Computed values

Q: What does optB86b-vdW give for Sb substituting for S (site 2 of 2) in Cd4S3Te in P-4m2 (1 in 12) (remark: doubtful)?
A: The total spin magnetic moment of the cell is 0.325 Bohr magnetons and the max. atomic spin moment m<sub>s</sub> is 0.079 Bohr magnetons.